Task: estimate the r2SCAN+rVV10 result for a free-standing Hf<sub>0.5</sub>Zr<sub>0.5</sub>O<sub>2</sub> slab (parent phase: polar orthorhombic Pca21, orientation: (011), cation layers: 8) (polar axis along c, alternating Hf and Zr planes, 1 HCl adsorbed per 37 Å² surface cell on each side) (remark: not checked against measurements; includes the effect of the field from its faces' net charge; it may have no barrier to the lower form; only metastable).
Answer: excess stress per surface in the direction of the 5.25 Å cell edge (positive values tensile) -1.38 N/m, excess stress per surface transverse to the 5.25 Å cell edge (positive values tensile) -0.28 N/m and absolute excess shear stress per surface along the 5.25 Å lattice vector 0.07 N/m